DFT results

- TiN (Fm-3m), ordered alloy with Co substituting for 1 of 8 Ti atoms, neutral Ti7CoN8 cell of symmetry Fm-3m, in tension along [100], other stresses relaxed: r2SCAN minimum Co–N distance at maximum stress among atoms that are neighbors in the unstrained crystal 2.1 Å, maximum Co–N bond length at peak stress (bonds as defined in the unstrained crystal) 2.58 Å, minimum Ti–N distance at maximum stress among atoms that are neighbors in the unstrained crystal 2.03 Å, maximum Ti–N bond length at peak stress (bonds as defined in the unstrained crystal) 2.43 Å